Calculated properties

1. H2InBr5 in P1: r2SCAN+D3(BJ) energy of formation -0.8 eV/atom